Crystal, Symmetry, Theory, Remark, c11 [GPa], c12 [GPa], c13 [GPa], c33 [GPa], c44 [GPa]
AgPd2Sn, No. 99, PET-OMat-S (machine-learned potential), doubtful: the cell is unstable against strain in DFT, 98.66, 111.2, 86.55, 192.4, 22.96
LiBaSeH, No. 129, MACE-MPA-0 (machine-learned potential), -, 53.20, 54.25, 0.67, 44.13, -7.05